cuprite (Cu2O), N_O–Va_Cu center
functional: hybrid DFT (HSE06)
binding energy (Fermi energy at mid-gap, energy cost of separating the pair): -0.47 eV
binding energy (Fermi energy at the conduction band edge, energy cost of separating the pair): -1.48 eV